Simulation summary

Q: What does r2SCAN+rVV10 give for a hexagonal Nb3Se4(11-20)/hexagonal InGaO3(0001) junction (remark: this method failed a lab check: work of separation)?
A: The work of separation per unit area is 1.28 J m⁻².